First-principles data

PtPdGe$_{2}$S$_{4}$Se$_{2}$ (Cm) by LDA (remark: doubtful: it includes the strain energy of another functional's geometry) -> energy of mixing from PtGeS2Se and PdGeS2Se in the C2/m structure -0.541 meV/atom